DFT results

transition-state theory on optB88-vdW//r²SCAN+rVV10 gives the reaction O-H* + HfCp2Me2 → O-Hf(C5H5)2Me* + CH4 (HfCp2Me2 = bis(cyclopentadienyl)dimethylhafnium) at a full inhibitor layer of bis(dimethylamino)dimethylsilane (bound by SiMe2(NMe2)2 + H* → SiC4H12N* + C2H7N; 1.7 per nm²), less one molecule per cell, on amorphous HfO2 with 6.7 OH per nm² (1.19 nm² cell, gas at 10 Pa) (remark: not checked against measurements; one patch of a glass that a learned potential made; with estimated vibrations) a log10 of the net rate per site in s⁻¹, ignoring competing reactions (150 °C) of -1.4, a log10 of the net rate per site in s⁻¹, ignoring competing reactions (250 °C) of -0.7 and a log10 of the net rate per site in s⁻¹, ignoring competing reactions (350 °C) of -1.1.
transition-state theory on HSE06-D3(BJ)//r²SCAN+rVV10 gives the reaction O-H* + MoO2Cl2 → O-MoO2Cl* + HCl at a full inhibitor layer of trimethoxy(propyl)silane (bound by Si(nPr)(OMe)3 + H* → SiC5H13O2* + CH4O; 2.0 per nm²) on amorphous TiO2 film surface with an areal OH density of 4.1/nm² (lateral cell area 1.46 nm², under 10 Pa of gas) (remark: not checked against measurements; from a constrained structure, not a true saddle; one patch of a glass that a learned potential made; the products lie above the transition state; with estimated vibrations) a log10 of the net rate per site in s⁻¹, ignoring competing reactions (250 °C) of 4.2, a log10 of the net rate per site in s⁻¹, ignoring competing reactions (400 °C) of 4.2 and a log10 of the net rate per site in s⁻¹, ignoring competing reactions (550 °C) of 4.0.